| Formula | System | Method | Remark | Result |
|---|---|---|---|---|
| α-cristobalite SiO2(101) with 4.9 single silanols per nm² | reaction O-H* + BCl3 + MeNH2 → O-BCl2* + MeNH2·HCl (first ligand exchange), 1.63 nm² cell | HSE06-D3(BJ)//r2SCAN+rVV10 with a ωB97M-V cluster correction | r2SCAN+rVV10 missed its lab check on barriers; a barrierless path may exist; a higher saddle may lie on the way; the saddle covers only a later part of the step; the saddle covers only part of the step | reverse barrier (from the adsorbed products) 0.13 eV |
| non-crystalline Ga-Zn oxide of metal composition Ga:Zn = 1:2 | Zn atom (bonded to 4 O at 1.96 to 2.08 Å), defect-free, quenched sample 4 | HSE06 on r2SCAN geometries | such values missed their lab check; a learned potential made the glass; the sign means little, as η is near 1 | quadrupole coupling C_Q of ⁶⁷Zn -23.6 MHz |
| c-Si | B–C defect pair (B$_\text{Si}$–C$_\text{i}$), net spin 0 μB at charge +1 and 1 μB at charge 0 | hybrid DFT (HSE06) | one vibration describes it poorly; from an extrapolated curve; such barriers missed their lab check, and real ones can be far lower | classical capture barrier from the configuration-coordinate curves (electron capture at charge +1) 0.50 eV |
| gaseous AlCpMe2 | name: (cyclopentadienyl)dimethylaluminium | G0W0@ωB97X-D3(BJ)//ωB97X-D3(BJ) | not checked against measurements | binding energy of occupied level 8 (counted from the highest, with levels of like energy grouped) 14.0 eV; binding energy of occupied level 9 (counted from the highest, with levels of like energy grouped) 14.7 eV; binding energy of occupied level 10 (counted from the highest, with levels of like energy grouped) 17.8 eV; binding energy of occupied level 11 (counted from the highest, with levels of like energy grouped) 18.2 eV; binding energy of occupied level 12 (counted from the highest, with levels of like energy grouped) 21.4 eV; binding energy of occupied level 13 (counted from the highest, with levels of like energy grouped) 22.8 eV |